Ba₂Au₃Ga in Pmm2, No. 25 was studied in MACE-MPA-0 (machine-learned potential), where its minimum optical phonon frequency ω_min at the Γ point (imaginary modes negative) equals 42.49 cm⁻¹. ScZn2SbO6 in R3 (+3.6% uniaxial strain along [0001]) was studied in r²SCAN+D3(BJ)-ATM, where its strain energy Es equals 9.115 meV per atom and its uniaxial stress (tension positive) equals 7.435 GPa.